crystal & system & theory & remark & distance from the attacked P to the leaving O [Å] & distance from the attacked P to the molecule's Cl [Å] & distance from the molecule's Cl to the transferred H [Å] & distance from the leaving O to the transferred H [Å] \\
\hline
P-doped amorphous SiO2 (PSG) with eight Si atoms for every P atom (simulation cell Si$_{32}$P$_{4}$O$_{74}$) & reaction P-O + HCl → P-Cl + H-O of one molecule with one P-O bond, at one 1.58 Å bond picked for a low product, with the attacked P bonded to 4 O, and the leaving O to 1 P and 1 Si at an angle of 143° to the bond, at the transition state & r2SCAN+rVV10 & the glass is a bond-switching model & 2.05 & 2.58 & 1.78 & 1.04 \\